{"compound": "Cu2In2Sb", "space_group": "C2/m", "method": "DFT-PBEsol", "volume per atom [Å³ per atom]": 20}